Calculations on Cu1 Se1 Sr1 Te2 Y1 [#63] with r2SCAN+rVV10 yield a rms displacement at 298 K (Sr, a) of 0.097 Å, a rms displacement at 298 K (Sr, b) of 0.113 Å, a rms displacement at 298 K (Sr, c) of 0.126 Å, a rms displacement at 298 K (Y, a) of 0.089 Å, a rms displacement at 298 K (Y, b) of 0.098 Å and a rms displacement at 298 K (Y, c) of 0.092 Å.